Crystal  System  Theory  Remark  Direction-averaged optical permittivity
t-phase (P42/nmc) ZrO2 containing 6.25 at.% La on a cation basis and compensating V_O on 1.56% of the O sites, with La successively filling adjacent cation planes parallel to (001) of the polar phase  stress-free, Zr30La2O63 cell  LDA  not checked against measurements  5.55
polar orthorhombic (Pca21) ZrO2 with S on 6.25% of the anion sites  stress-free, Zr32O60S4 cell  HSE06  not checked against measurements  5.11
tetragonal (P42/nmc) Hf0.5Zr0.5O2 with Ca on 6.25% of the cation sites and W on 6.25% of the cation sites  stress-free, one quasi-random Hf14Zr14Ca2W2O64 cell  PBEsol  not checked against measurements; the tetragonal cell is distorted, and is tetragonal only on average  5.36
Al/Ta co-doped tetragonal HfO2 (P42/nmc) with 12.5% Al and 12.5% Ta on the cation sites  stress-free, one quasi-random Hf24Al4Ta4O64 cell  r²SCAN+rVV10  not checked against measurements; the tetragonal cell is distorted, and is tetragonal only on average  4.63